formula  system  theory  remark  infrared intensity per cell for polarization perpendicular to the surface [km/mol]
α-cristobalite SiO2(101) with 4.9 single silanols per nm²  band of the umbrella of CH3 bonded to O (one mode per cell) at the reacting site after the step O-H* + SiMe3(OMe) → O-SiMe2(OMe)* + CH4, 1.6 nm² cell  rev-vdW-DF2  not checked against measurements; the product may have lower forms  0.2